Al₆P₃AsSb₂ (space group P3m1)
functional: r²SCAN
lowest optical phonon at the zone centre (negative if imaginary): 41.84 cm⁻¹
mean lattice thermal conductivity at 300 K: 30.75 W/(m K)
lattice thermal conductivity across the c axis at 300 K: 39.21 W/(m K)
mean lattice thermal conductivity at 300 K with a single isotope of each element: 31.13 W/(m K)